amorphous InZnO_x (In/Zn = 1/1), O atom (bonded to 2 In and 2 Zn at 1.94 to 2.18 Å) (the higher in coupling of 2 such), defect-free quenched configuration #2 by DFT-r2SCAN (remark: such values missed their lab check; a learned potential made the glass) → nuclear quadrupole coupling constant C_Q of ¹⁷O 2.74 MHz, quadrupolar asymmetry parameter ηQ 0.38
gas-phase electron-impact dissociative ionization TiCl₂I + e⁻ → Cl⁺ + TiClI + 2e⁻ by ωB97M-V//ωB97X-D3(BJ) (remark: not checked against measurements) → minimum energy thermochemically required for the reaction at 0 K 17.28 eV
wurtzite AlN, Al_N, charge +1, spin 3/2, about C3v symmetry, nucleus: N with 4 Al at 1.88 to 1.89 Å, 2.95 Å from the atom with the most spin, mean of 3 alike by DD-PBE0 on HSE06 geometries → ¹⁴N isotropic hyperfine coupling constant 8.78 MHz, axial part b of the ¹⁴N hyperfine interaction (A∥ = a_iso + 2b) 1.47 MHz, e²Qq/h (¹⁴N) 0.40 MHz, local spin population from Voronoi analysis 0.094 electrons
GaN(0001), with OH on three in four of the top Ga atoms and H2O on the rest, surface O atom (bonded to H and Ga, and to Mo of the adsorbate; 0.1 Å below the adsorbate-free surface's top heavy atom; one of 2 alike) beside the adsorbed product of the step O-H* + MoO2Cl2 → O-MoO2Cl* + HCl, coverage 0.95 per nm² by r²SCAN on r²SCAN+rVV10 geometries (remark: the slab has an unscreened polarization field; the surface is metastable, as it has a lower form; the product may have lower forms) → Bader effective charge of oxygen in the ground state -1.31 e, Bader charge on core-ionised O, counting the hole's positive charge -0.81 e, CLS_max − CLS_min for O 1s over like atoms (initial state) 0.06 eV
β-Si₃N₄(0001) surface terminated with 6.0 NH₂ and 6.0 NH per nm², band of the N-H stretch of weakly hydrogen-bonded NH bonded to two Si (one mode per cell) at the reacting site after the step N-H* + MoF6 → N-MoF5* + HF, 1.5 nm² supercell by r²SCAN+rVV10 (remark: the product may have lower forms) → mean bond length ⟨r⟩ of the stretching bonds 1.018 Å, longitudinal Cartesian force constant between the bonded atoms 39.7 eV/Å², length of the H···F hydrogen bond 2.25 Å
4H-SiC, Ga_Si, hexagonal Si site, spin moment 1 μB in charge state 0 and 0 μB in charge state -1 by HISS (remark: the carrier changes its orbital on the way; such barriers missed their lab check, and real ones can be far lower) → Marcus-theory energy barrier to hole capture, initial charge -1 0.00 eV
single Cu adatom at a B-type step on Cu(111) with Ag in every other edge site by transition-state theory on RPBE with r²SCAN+rVV10's prefactor (remark: the same calculation in r2SCAN+rVV10 missed its lab check on barriers; the adatom is metastable, as it's lower once it enters or rearranges the surface; the added element's arrangement is assumed; the prefactor is assumed, and may be tenfold off; only a scale, as the barrier is under 3 kT) → step-down rate per path via exchange with a step-edge atom at 250 °C 1.3e+11 s⁻¹, step-down rate per path via exchange with a step-edge atom at 400 °C 2.4e+11 s⁻¹
baddeleyite-type (P21/c) ZrO₂ with 1.56% of O sites left empty and no charge compensation of the vacancies, unstrained Zr₃₂O₆₃ supercell by r²SCAN+rVV10 (remark: not checked against measurements) → mean static dielectric constant at fixed strain 19.9, direction-averaged optical permittivity 5.09, smallest eigenvalue of the static εr tensor at zero strain change 16.0, intermediate principal static dielectric constant at constant strain 20.9, largest eigenvalue of the static dielectric tensor at fixed strain 22.7
α-cristobalite SiO₂(101) with 4.9 Q³ silanols/nm², C atom (in C2H5Cl3Mo; bonded to 2 H, C and Mo) of the adsorbed product of the step O-MoCl4* + BEt3 → O-MoEtCl3* + BEt2Cl (earlier: MoCl5 binds at O-H and loses Cl as HCl), at a coverage of 0.61/nm² by PBEsol ΔSCF on r²SCAN+rVV10 geometries (remark: its lab check passed, but had no case like this; the product may have lower forms) → C 1s BE (vs. E_vac of the adsorbate-free surface, one-point calibration to experiment) 289.89 eV
amorphous InGaZnO4 of low density (5.24 g/cm³), O atom (neighbours Ga at 1.89 Å (which has 4 O), In at 2.12 Å (3 O), In at 2.15 Å (5 O); 3.39 Å from the defect) at an O vacancy (charge 0; the missing O was bonded to 2 In and 2 Zn; nearest metals In at 1.5 Å, Zn at 2.3 Å, In at 2.3 Å, Zn at 3.3 Å and Ga at 3.4 Å), 1 eV broadening, energy scale calibrated to ZnO's measured peak by r²SCAN with a full core hole (remark: such values missed their lab check; a learned potential made the glass) → O K-edge absorption onset at a cross section of 0.25 Mb 531.23 eV, O K-edge XAS centroid (528–548 eV) 538.14 eV, 1st peak energy in O K-XANES (of 3 peaks) 533.1 eV, energy position of oxygen K-edge XANES peak 2 of 3 536.4 eV, O K-edge absorption peak energy (3rd of 3 peaks) 542.3 eV
gaseous FeCpMe(CO)⁺, quartet, cation of: carbonyl(cyclopentadienyl)(methyl)iron by ωB97X-D3(BJ) (remark: a ground state's spin is unsure) → net atomic charge of iron in the Hirshfeld scheme 0.37 e, Cp ligand charge (Hirshfeld) 0.36 e, Hirshfeld partial charge on the methyl (Me) ligand 0.02 e, Hirshfeld (stockholder) charge of bound CO 0.25 e, spin population (Hirshfeld) of the iron atom 2.90, total Hirshfeld spin population of the C5H5 fragment 0.11
oxidative attack of aqueous HO₂⁻ on the Si–Sn bond of the Si(OH)₃–SnH₃ cluster model of SiGeSn, 1 M etchant, +3 explicit H2O, multi-step oxidation by LC-ωPBE-D3(BJ)/SMD//B3LYP-D4 (remark: this method missed its lab check) → Gibbs free energy of association of the separated reactants into the reactant complex at 25 °C -19.6 kJ mol⁻¹, activation free energy from the separated reactants to the first transition state (Si–O bond formation) at 25 °C 23.5 kJ mol⁻¹, Gibbs free energy of the intermediate (adduct) relative to the separated reactants at 25 °C 17.2 kJ mol⁻¹, product-complex free energy at 25 °C, referenced to the free reactants -460.4 kJ mol⁻¹
amorphous 1:2:1 indium-gallium-zinc oxide, Ga atom (bonded to 4 O; 3.67 Å from the defect) at interstitial H (charge +1; as a hydroxyl; nearest metals Zn at 2.5 Å, Zn at 2.5 Å, Zn at 2.5 Å, Ga at 3.2 Å and Ga at 3.2 Å) by HSE06 on r²SCAN geometries (remark: such values missed their lab check; a learned potential made the glass; the sign means little, as η is near 1) → quadrupole interaction constant C_Q of the ⁷¹Ga nucleus 13.1 MHz
clean CoSi₂(111) with the surface stacking sequence Si/Co/Si, Si atom (in Cl5Si2; bonded to 2 Cl and Si, and to Co of the surface) of reacted Si2Cl6 (split into Cl5Si2 (on Co) and Cl (on Co and Si)), at a coverage of 0.91/nm² by PBEsol ΔSCF on r²SCAN+rVV10 geometries (remark: not checked against measurements; other products may be lower) → EB(Si 2p3/2) + Φ(adsorbate-free surface) − EB(Si 2p3/2, Si bonded to 3 Cl and Si in Si₂Cl₆ gas) -3.12 eV
bare RuAl(110) surface, Si atom (in SiH; bonded to H, and to 2 Ru of the surface; one of 2 alike) of reacted Si2H6 (split into 2 × SiH (on Ru) and 4 × H (on Ru)), at a coverage of 1.00/nm² by RPBE ΔSCF on r²SCAN+rVV10 geometries (remark: its lab check passed, but had no case like this; other products may be lower) → Si 2p3/2 binding energy (referenced to the Fermi level, calibrated to one measured line) 99.19 eV
hydrogenated amorphous SiCN with 39 atomic percent hydrogen (simulated as Si₃₆N₂₂C₂₈H₅₄), reaction Si-CH3 + HF → Si-F + CH4 of one molecule with one Si-CH3 bond, final state, single site selected for low ETS, initially d(Si–C) = 1.86 Å, attacked Si bonded to 2 N + 2 C, leaving C to 3 H + 1 Si at θ = 110°, 111°, 112° from this bond by r²SCAN+rVV10 (remark: the glass is a bond-switching model) → Bader charge on Si at the site of attack 3.09 e, Bader charge q of the F from the incoming molecule -0.87 e